Computed values

When the band of the O-C stretch of CH3 bonded to O (the higher in wavenumber of 2 such; one mode per cell) at the reacting site after the step O-Hf(OMe)3* → O-HfH(OMe)2* + H2C=O (earlier: Hf(OMe)4 monomer binds at O-H and loses OMe as MeOH) on SiO2(101) (α-cristobalite, 4.9 single silanols/nm²) (1.6 nm² surface cell) is calculated with DFT-PBEsol (remark: such values missed their lab check in r2SCAN+rVV10; another conformer than in r2SCAN+rVV10; the product may have lower forms), the harmonic frequency ω is 1111 1/cm. We ran hybrid DFT (HSE06) on a N–Cl defect pair (N_Se–Cl_Se) in 2H-tungsten(IV) selenide (2H polytype, at the measured lattice, charge 0, C3v symmetry, local vibrational mode: the 3rd highest of 3, mostly of atoms other than the defect's N and Cl, in a phonon gap) (remark: its lab check passed, but had no case like this) and found that its harmonic frequency ω is 174 1/cm. We ran DFT (r2SCAN) on an Y–P defect pair (Y_Ge–P_Ge) in quartz-type germanium(IV) oxide (charge 0, C1 symmetry, local vibrational mode: the 8th highest of 9, mostly of atoms other than the defect's P, in a phonon gap) (remark: its lab check passed, but had no case like this) and found that its harmonic frequency ω is 383 1/cm and its harmonic vibrational frequency with ¹⁸O substituted for ¹⁶O at an O site 1.49 Å from the defect P atom is 374 1/cm. When a H–S defect pair (H_i–S_As) in CuAu-type In0.5Ga0.5As (In and Ga in alternate (001) planes (the real alloy is mostly random), charge 0, Cs symmetry, local vibrational mode: the highest of 5, mainly a stretch of Ga-H) is calculated with PBEsol at r2SCAN's lattice, the harmonic mode frequency ω (64-site supercell, Brillouin zone sampled at one point) is 1595 1/cm.